Computed values

We ran HSE06 on a Cs-on-Ba substitution in BaMgLa2O5 [Immm] (1 in 5) (remark: doubtful: the run may have ended in a false, metastable or unconverged electronic or spin state) and found that its substitution energy E_sub is 4.96 eV.

When S substituting for N in Mo3Pd2N [P4132] (1 in 4) is calculated with HSE06, the substitution energy E_sub is 0.86 eV.

When a Hf-on-La substitution in LaTa2N4 [Cmcm] (1 in 6) is calculated with r2SCAN, the substitution energy E_sub is 0.79 eV.

When As substituting for S (site 2 of 4) in HfTiS2Se2 [P3m1] (1 in 12) is calculated with GAM (remark: doubtful: it includes the strain energy of another functional's geometry), the substitution energy E_sub is 2.64 eV.